## Cu_i in amorphous Ta40W35Si25, relaxed from the largest voids, mean over sites
RPBE on r²SCAN geometries results
remark: the same calculation in r2SCAN missed its lab check; a learned potential made the glass; other atoms move most in some hops; the glass settled further at some sites; single hops understate the barrier to diffusion
minimum single-hop barrier: 1.15 eV
formation energy of the saddle-point configuration of the lowest-barrier hop, with μ_Cu = E(bulk Cu): 1.64 eV

## Hf(NEt2)4 adsorbed on 4H-SiC(0001), with one OH on each top Si atom, coverage 0.56 per nm², intact
r²SCAN+rVV10 results
remark: not checked against measurements; an idealized termination
adsorption energy (negative if bound): -0.96 eV

## the gas-phase abstraction VCl4 + H → VCl3 + HCl
r²SCAN-D4//ωB97X-D3(BJ) results
remark: the same calculation in ωB97M-V missed its lab check on activation energies
enthalpy of activation at 298 K (triplet pathway, from separated reactants): -12.5 kJ mol⁻¹

## polar orthorhombic HfO2 with Si substituting for 6.25% of the cations, (111) film at -2% biaxial strain, one quasi-random Hf30Si2O64 cell, uniform polarization reversal with the polar and spacer layers swapping roles
r²SCAN+rVV10 results
remark: not checked against measurements; another path to the same state is lower
energy barrier to polarisation reversal, ΔEb: 30.3 meV per formula unit